formula  space group  system  theory  remark  result  expt.
monoclinic BaSr(CO₃)₂  P2₁/m  -  DFT (r2SCAN)  -  density 3.93 g/cm3; E_coh 6.04 eV atom⁻¹  -
rhombohedral LuTaC₂  R3̄m  -  DFT (r2SCAN)  -  density 12.68 g/cm3; E_hull (compound itself excluded from the hull) -97 meV/atom; E_coh 7.63 eV atom⁻¹; DOS at the Fermi level 0.13 per eV per atom  -
rhombohedral YMo₃O₆  R3  -  r2SCAN+U  -  largest atom-resolved magnetic moment 1.77 μ_B; μ_0M_s 0.28 T; E(lowest non-FM order) − E(FM) -97.7 meV per magnetic atom  -
hexagonal Ti₆CuGe₂  P6̄2m  -  DFT (r2SCAN)  -  density 5.74 g/cm3; E_coh 4.86 eV atom⁻¹; DOS at the Fermi level 0.839 per eV per atom  -
hexagonal Sm₅MgBi₃  P6₃/mcm  -  DFT (r2SCAN)  4f moments left out  largest atom-resolved magnetic moment 0.16 μ_B; μ_0M_s 0.04 T; magnitude of the spin polarization at the Fermi level 9 %; E(lowest non-FM order) − E(FM) 6 meV per magnetic atom  -
thortveitite-type Tm₂Si₂O₇  -  -  DFT-PBE  -  density 5.91 g/cm3; E_hull (compound itself excluded from the hull) -20 meV/atom  density = 5.91 g/cm³ (type C (monoclinic), powder, X-ray density)
monoclinic Pa₂VO₆  C2/m  -  r2SCAN+rVV10  -  cell volume per atom 12.3 Å^3/atom  -
tetragonal Ba₂HfMoO₆  P4/mmm  -  r2SCAN+U  -  largest atom-resolved magnetic moment 1.17 μ_B; E(lowest non-FM order) − E(FM) -22 meV per magnetic atom  -
rhombohedral Sc₂ZrAs₂Se₂  R3m  -  r2SCAN+rVV10  -  density 5.14 g/cm3; E_hull (compound itself excluded from the hull) 88 meV/atom; E_coh 5.27 eV atom⁻¹; DOS at the Fermi level 0.19 per eV per atom  -
tetragonal CuB₂PS₂  I4̄m2  -  DFT-PBE  -  magnetic moment per atom 0.00 Bohr magnetons per atom  -
(PHClF)(PClF2)  P1  -  r2SCAN+D4  -  calculated bandgap energy 3.68 eV  -
cubic MgCdS₂  F4̄3m  -  hybrid DFT (HSE06)  -  calculated smallest direct gap 3.04 eV  -
Al(SeO3)Br·6H2O  R3  -  r2SCAN+rVV10  -  E_form -1.22 eV atom⁻¹  -
cubic Li₂RhPb  F4̄3m  -  PBEsol, harmonic  -  softest optical mode frequency at q = 0 in GGA-PBEsol (negative if unstable) 144 cm-1; ω_max(Γ) (PBEsol, no NAC) 374 cm-1; lowest phonon frequency at cell-doubling q-points (PBEsol, negative if imaginary) 42 cm-1; largest imaginary phonon frequency from PBEsol (shown as negative, 0 if none) 0 cm-1; maximum phonon frequency (PBEsol) 388 cm-1; average phonon frequency (PBEsol) 210 cm-1  -
(C2H10N2)(Br2)Br2  C2/m  -  r2SCAN+rVV10  -  magnetic moment per atom 0.00 Bohr magnetons per atom  -
TlInCl2  P21/m  start: HSE06  G0W0@HSE06  -  lowest direct HSE06+G0W0 bandgap 3.33 eV; minimum direct gap minus fundamental gap (G0W0 on HSE06) 0.33 eV  -
o-YMnO₃  -  -  r2SCAN+U  -  largest atom-resolved magnetic moment 3.35 μ_B; μ_0M_s 0.82 T; E(lowest non-FM order) − E(FM) 2 meV per magnetic atom  ordered moment = 3.1 μB (orthorhombic, for Mn, helical magnetic structure, neutron diffraction); YMnO3 (hexagonal, P63cm): saturation moment per atom = 0.04 μB (in a saturating field, average per Mn over oxygen-deficient strained film on Al2O3 with coexisting ferromagnetic and antiferromagnetic regions, SQUID magnetometry)
cubic Mg₂RuAg  Fm3̄m  -  DFT (r2SCAN)  -  density 6.70 g/cm3; E_coh 3.16 eV atom⁻¹; DOS at the Fermi level 0.37 per eV per atom  -
NaMnVBr6  C2  -  r2SCAN+U+rVV10  -  density 4.07 g/cm3; E_hull (compound itself excluded from the hull) 18 meV/atom  -
orthorhombic LuPt₂Ga  Cmcm  -  DFT (r2SCAN)  -  cell volume per atom 17.4 Å^3/atom  -
triclinic Sn(IO₃)₄  P1̄  -  r2SCAN+rVV10  -  density 5.21 g/cm3; E_hull (compound itself excluded from the hull) 4 meV/atom; E_coh 3.14 eV atom⁻¹  -
cubic Ca₂SiO₄  Fd3̄m  -  DFT (r2SCAN)  -  E_form -3.10 eV atom⁻¹  Ca2SiO4 (β (larnite), P21/c): formation enthalpy = -2255 kJ/mol (298.15 K)
Ta2C  Pnnm  -  DFT-PBE  -  E_form -0.58 eV atom⁻¹  Ta2C (P-3m1): formation enthalpy = -210 kJ/mol (298.15 K)
monoclinic Sr₇Mn₇O₁₉  P2/m  -  r2SCAN+U  -  density 5.48 g/cm3; E_hull (compound itself excluded from the hull) 11 meV/atom  -